DFT results

| Crystal | Space group | Functional | Result |
|---|---|---|---|
| Na2InVBr6 | P1, #1 | r2SCAN+U+rVV10 | electron mass (at 12° from [1−11]) 1.4 m_e; electron mass (at 5° from [1−1−1]) 3.8 m_e; electron mass (at 8° from [11−1]) 16 m_e |
| ZrOF2 | Pnna, #52 | r2SCAN | electron mass (along b) 0.84 m_e; electron mass (along c) 5.8 m_e; electron mass (along a) 5.9 m_e |
| Ca3Hf3WN8 | R-3m, #166 | r2SCAN | electron mass (in the ab plane) 0.36 m_e; electron mass (along c) 0.46 m_e |
| AgSb3S5 | C2/m, #12 | r2SCAN | electron mass (along b) 0.17 m_e; electron mass (normal to the bc plane) 0.31 m_e; electron mass (along c) 1.8 m_e |
| RbCuMgCl6 | C2, #5 | r2SCAN+rVV10 | electron mass (along b) 1.3 m_e; electron mass (at 3° from [101]) 13 m_e; electron mass (at 7° from [10−1]) 44 m_e |
| Sr3CoSb2O9 | C2/m, #12 | r2SCAN+U | electron mass (along b) 0.40 m_e; electron mass (at 4° from c) 0.42 m_e; electron mass (at 4° from the normal to the bc plane) 0.47 m_e |
| Tl2CN2 | P-1, #2 | r2SCAN+rVV10 | electron mass (at 13° from [111]) 0.53 m_e; electron mass (at 6° from a) 0.70 m_e; electron mass (at 30° from [110]) 1.1 m_e |
| NaHgAsO4 | Cmcm, #63 | r2SCAN | electron mass (along c) 0.19 m_e; electron mass (along b) 0.49 m_e; electron mass (along a) 0.67 m_e |